Simulation summary

Ca2SnGe2 [P4/mbm], r2SCAN structure by PBEsol + Boltzmann transport with a constant mean free path (remark: the same calculation in r2SCAN missed its lab check) -> apparent carrier density from the size of the mean Hall coefficient at 295 K 2.61 ×10²² cm⁻³, Hall mobility at 295 K per nm of mean free path 1.26 cm²/(V s)
bare Ru(0001), H2 adsorbed on a full inhibitor layer of acetic acid (bound by AcOH → C2H3O2* + ½ H2; 7.6 per nm²), 1.57 nm² cell, gas at 10 Pa by transition-state theory on optB88-vdW//r2SCAN+rVV10 (remark: r2SCAN+rVV10 missed its lab check on layers' densities and losses; includes a rearrangement of the surface) -> log10 of the equilibrium fractional coverage by the intact molecule, ignoring reactions (250 °C) -12.0
H-terminated Si(100)-(2×1) (one H per dimer atom) after addition of 2.5 HCl per nm², recoil ejection of SiHCl2 from the surface, single trajectory, recoil energy 4.356 eV, whole SiHCl2 group kicked along the outward surface normal, 1 Si–Si bond to the surface, group's Si atom 1.08 Å below the topmost atom, 1.18 nm² cell, 0 K by r2SCAN molecular dynamics -> magnetic moment within the SiHCl2's atomic spheres (at 18.39 fs) 0.00 μB, magnetic moment within the SiHCl2's atomic spheres (at 38.19 fs) 0.00 μB, magnetic moment within the SiHCl2's atomic spheres (at 62.39 fs) 0.00 μB, magnetic moment within the SiHCl2's atomic spheres (at 95.39 fs) 0.00 μB, magnetic moment within the SiHCl2's atomic spheres (at 152.59 fs) 0.38 μB
isolated neutral Ni–Zr atom pair, lowest electronic state found, classical scattering, repulsive part of the potential, Zr projectile on a stationary Ni target, lab-frame energy by scalar-relativistic r2SCAN (remark: not checked against measurements) -> nuclear stopping cross section (at 255 eV) 444 eV Å², nuclear stopping cross section (at 766 eV) 860 eV Å², nuclear stopping cross section (at 2554 eV) 1660 eV Å², nuclear stopping cross section (at 7663 eV) 2630 eV Å²
Mo(CH3)Cl2* → MoCl2* + CH3* on Mo(110) by RPBE//rev-vdW-DF2 (remark: this method puts whole depositions too far uphill) -> reaction energy (each species adsorbed separately) -1.02 eV
CO elimination from gaseous RhBr(CO)3⁺ yielding RhBr(CO)2⁺ by ωB97M-V//ωB97X-D3(BJ) (remark: not checked against measurements) -> dissociation energy at 0 K 1.52 eV
amorphous InGaZnO4 of low density (5.53 g/cm³), O atom (bonded to 1 Ga and 3 Zn; to 1 In, 1 Ga and 2 Zn without the defect; 2.19 Å from the defect) at an O vacancy holding one H (charge -1; as H on metal; the missing O was bonded to 1 In, 2 Ga and 1 Zn; nearest metals Ga at 1.8 Å, In at 2.5 Å, Ga at 2.5 Å, Zn at 2.7 Å and Zn at 2.9 Å) by r2SCAN meta-GGA (remark: not checked against measurements; a learned potential made the glass; it may ionize in a larger cell; metals trap two of the electrons, and in HSE06 such forms are almost never as stable as charge +1; includes a lasting rearrangement of the glass; without the cell's charged background, about 0.2 eV higher per unit of positive charge; with the core hole its sign may differ) -> initial-state O 1s binding-energy shift (relative to its element's mean in the defect-free film) -0.23 eV, initial-state O 1s binding-energy shift (relative to the same atom without the defect) -0.08 eV
isolated neutral N–Ag atom pair, lowest-lying state found, taken as positive with the positive pole at Ag by scalar-relativistic r2SCAN -> dipole moment (1 Å apart) -1.69 D, dipole moment (1.1 Å apart) -0.95 D, dipole moment (1.2 Å apart) -0.13 D, dipole moment (1.3 Å apart) 0.69 D, dipole moment (1.4 Å apart) 1.44 D, dipole moment (1.5 Å apart) 2.08 D
the reaction Al(Me-amd)(CH3)2* → Al(CH3)2* + Me-amd* on Cu(111), Me-amd: N,N'-dimethylacetamidinate by optB88-vdW//rev-vdW-DF2 (remark: this method puts whole depositions too far uphill) -> reaction energy (each species adsorbed separately) 0.65 eV
the reaction SiH3I* → SiH2I* + H* on Si-terminated PtSi(011) (axes b < a < c) by RPBE//rev-vdW-DF2 (remark: not checked against measurements) -> reaction energy (each species adsorbed separately) -1.39 eV
alpha-quartz SiO2, Au(i), charge 0, spin 1/2, about C1 symmetry, nucleus: O with 2 Si at 1.61 to 1.62 Å, 3.1 Å from the atom with the most spin by HSE06 hybrid DFT (remark: this charge is never the stable one) -> isotropic ¹⁷O hyperfine coupling a -10.3 MHz, axial ¹⁷O hyperfine coupling b (A∥ = a + 2b) -1.92 MHz, quadrupole coupling eQVzz/h of ¹⁷O -5.52 MHz, field-gradient asymmetry η 0.13, net spin on the atom (in its Voronoi cell) 0.019 electrons, net s spin on the atom (in its PAW sphere) 0.001 electrons
the gas-phase dissociative electron attachment e⁻ + InMe2(NEt2) → InMe(NEt2) + CH3⁻ by ωB97M-V//ωB97X-D3(BJ) (remark: not checked against measurements) -> thermochemical threshold energy at 0 K 2.70 eV
CoSi2 [Fm-3m, No. 225], free-standing wire, 1.2 nm across and running along [100],, 48-atom Co16Si32 repeat unit, axial transport at 300 K by PBEsol on rescaled r2SCAN geometries (remark: not checked against measurements; functionals differ widely on its moments; its moments gain little, and may vanish with more k-points) -> ballistic conductance (Fermi level shifted by -0.2 eV) 5.79 G₀, ballistic conductance (Fermi level shifted by -0.1 eV) 5.76 G₀, ballistic conductance (Fermi level shifted by +0.1 eV) 5.18 G₀, ballistic conductance (Fermi level shifted by +0.2 eV) 7.37 G₀
As-site-doped InAs (F-43m) with 6.6×10²⁰ Se atoms per cm³ (3.7% of that sublattice), periodic impurity array (q = 0), undoped r2SCAN+rVV10 latt. params., w/o SOC by TASK on r2SCAN geometries (remark: not checked against measurements) -> shift of the valence band edge on doping (aligned at the host's cores) -0.072 eV, spectral weight kept by the valence band edge 97 %, share of the valence band edge on Se 1.3 %, shift of the conduction band edge on doping (aligned at the host's cores) -0.100 eV, spectral weight kept by the conduction band edge 98 %, share of the conduction band edge on Se 1.8 %
α-Al2O3, Mo(i), using elemental reference phases for the atomic chemical potentials by r2SCAN with HSE06 band edges (remark: a lower state may be missing; an unsure finite-size correction; the guest may have taken a host atom's site; not checked against measurements) -> formation energy with Fermi level in mid gap 8.31 eV, most stable charge with Fermi level in mid gap 3 e
gas-phase dissociative ionization e⁻ + HfH(vinyl)3 → HfH(vinyl)2⁺ + C2H3 + 2 e⁻ by PBE0-D3(BJ)//ωB97X-D3(BJ) (remark: not checked against measurements) -> thermochemical threshold energy at 0 K 9.83 eV
rhenium atom replacing zirconium in a free-standing 1T-ZrS2 monolayer by dielectric-dependent range-separated hybrid r2SCAN (remark: the defect holds the carrier little better than the perfect sheet does; such values missed their lab check) -> transition level above valence band (+2/+1) 0.40 eV, transition level below conduction band (+2/+1) 2.46 eV, transition level relative to the vacuum level (+2/+1) -7.11 eV
bare W(110), AlCl3 adsorbed on a full inhibitor layer of aniline (bound by aniline → C6H6N* + ½ H2; 2.0 per nm²), 1.48 nm² cell, gas at 10 Pa by transition-state theory on rev-vdW-DF2//r2SCAN+rVV10 (remark: not checked against measurements; with estimated vibrations) -> log10 of the equilibrium fractional coverage by the intact molecule, ignoring reactions (250 °C) 0.0
Ir(111) slab with a p(2×2) array of O adatoms in threefold fcc positions (¼ monolayer), surface Ir atom (bonded to H and 9 Ir, and to B of the adsorbate; 1.1 Å below the adsorbate-free surface's top heavy atom; one of 2 alike) beside reacted BH3 (split into B (on Ir and O), 2 × H (on Ir) and OH (with O from the slab, with no bond to the surface)), coverage = 0.98/nm2 by r2SCAN on r2SCAN+rVV10 geometries (remark: other products may be lower) -> Bader charge of Ir (ground state) -0.17 e, Bader charge of Ir (with the core hole, counting its charge) -0.33 e, range of the initial-state Ir 4f7/2 shifts over the like atoms (highest less lowest) 0.20 eV
gaseous InEt3⁻, doublet, anion of: triethylindium by ωB97X-D3(BJ) -> zero-point energy 5.200 eV
Si3Ge in the P-4m2 structure with 2.08% substitution of Si by Bi (7.5×10²⁰ cm⁻³), ordered alloy, periodic array of neutral dopants, site beside 2 Si and 2 Ge, at the undoped r2SCAN lattice, site symmetry mm2, no spin-orbit coupling by HSE06 on r2SCAN geometries (remark: not checked against measurements; another form is close in energy, and other methods may prefer it; the sampled k-points may miss some valleys) -> Fermi level above the conduction band edge (undoped host with as many electrons in jellium) 0.409 eV
gaseous W(O)H2, name: dihydridooxotungsten by ωB97M-V//ωB97X-D3(BJ) (remark: not checked against measurements; a ground state's spin is unsure) -> adiabatic electron affinity 1.32 eV, anion vertical detachment energy 1.37 eV
Ge, Ge(i), total magnetization (μB): 0 for q = +2, 1 for q = +1 by r2SCAN meta-GGA (remark: one charge is never the lowest (negative U); one vibration describes it poorly; one charge would lose its carrier to a band; the carrier changes its orbital on the way; from an extrapolated curve; such barriers missed their lab check, and real ones can be far lower) -> classical capture barrier from the configuration-coordinate curves (electron capture at charge +2) 0.26 eV
t-Hf0.25Zr0.75O2 (space group P42/nmc) with uncompensated vacancies on 4.69% of the O sublattice, 0 GPa, Zr24Hf8O61 quasirandom supercell, single configuration by r2SCAN meta-GGA (remark: the same calculation in r2SCAN+rVV10 missed its lab check) -> mean static permittivity (at fixed strain) 63.7, lowest principal static permittivity (at fixed strain) 18.6, middle principal static permittivity (at fixed strain) 83.4, highest principal static permittivity (at fixed strain) 89.3
gas-phase reaction RuO4 → RuO2 + O2 by optB88-vdW//PBE0-D3(BJ) (remark: not checked against measurements) -> reaction enthalpy at 298 K 416.1 kJ/mol
gaseous MnMe(CO)4, name: tetracarbonyl(methyl)manganese by PBE0-D3(BJ)//ωB97X-D3(BJ) (remark: not checked against measurements) -> vertical ionization energy 8.48 eV, vertical electron affinity 1.76 eV, adiabatic electron affinity 2.11 eV, anion vertical detachment energy 2.46 eV
a-TiO2 with an OH site density of 4.1 sites/nm², reaction O-H* + Ru(EtCp)2 → O-Ru(EtCp)* + EtCpH (Ru(EtCp)2 = bis(ethylcyclopentadienyl)ruthenium) at a full inhibitor layer of butanethiol (bound by BuSH + OH* → C4H9S* + H2O; 2.7 per nm²), less one molecule per cell,, slab cell with a surface area of 1.46 nm² by rev-vdW-DF2//r2SCAN+rVV10 (remark: not checked against measurements; one patch of a glass that a learned potential made) -> transition-state energy (relative to the separated reactants) 1.26 eV, activation barrier (from the adsorbed state) 2.00 eV, shift of the transition-state energy by the inhibitor (inhibited less uninhibited surface, each at its best site) 0.81 eV, reaction energy (from the separated reactants to the adsorbed products) -0.28 eV, reaction energy (from the separated reactants to the separated products) 1.25 eV
the reaction CH3CCH3* → CH3CCH2* + H* on Si-terminated C49-TiSi2(021) (axes a < c < b) by harmonic transition-state theory on optB88-vdW//rev-vdW-DF2 (remark: the same calculation in rev-vdW-DF2 missed its lab check on barriers) -> log10 of the forward rate constant in s⁻¹ (200 °C) 8.4, log10 of the forward rate constant in s⁻¹ (300 °C) 9.2, log10 of the forward rate constant in s⁻¹ (400 °C) 9.8, log10 of the backward rate constant in s⁻¹ (300 °C, per site at unit coverages) 6.1
hydroxylated m-ZrO2(-111) slab carrying 4.5 bridging OH per nm², MoO2Cl2 adsorbed on a full inhibitor layer of (dimethylamino)trimethylsilane (bound by SiMe3(NMe2) + H* → SiC3H9* + C2H7N; 3.0 per nm²), less one molecule per cell,, cell footprint 1.33 nm², gas pressure set to 10 Pa by transition-state theory on optB88-vdW//r2SCAN+rVV10 (remark: not checked against measurements; with estimated vibrations) -> log10 of the equilibrium fractional coverage by the intact molecule, ignoring reactions (400 °C) -0.7
cubic rocksalt (B1) Ga0.75Sc0.25N with 8.33% gadolinium substitution on the cation sublattice, 0 GPa, Ga32Sc12Gd4N48 quasirandom supercell, single configuration by r2SCAN meta-GGA (remark: not checked against measurements) -> lattice constant a 4.431 Å
gas-phase reaction Ru(PhEt)(chd) → Ru(chd) + PhEt, PhEt: ethylbenzene, chd: 1,3-cyclohexadiene by a collision-limit estimate on r2SCAN-D4//PBE0-D3(BJ) (remark: not checked against measurements) -> log10 of an upper bound on the high-pressure rate constant in s⁻¹ (200 °C) -14.5, log10 of an upper bound on the high-pressure rate constant in s⁻¹ (300 °C) -8.5, log10 of an upper bound on the high-pressure rate constant in s⁻¹ (400 °C) -4.3
I in place of one Si atom 5.4 Å below the Sc-terminated ScSi(010) surface, axes c < a < b by BEEF-vdW on rescaled rev-vdW-DF2 geometries (remark: the same calculation in rev-vdW-DF2 missed its lab check on pure metals) -> substitution energy (I taken from gaseous HI minus ½ H2, Si returned to solid Si) 2.37 eV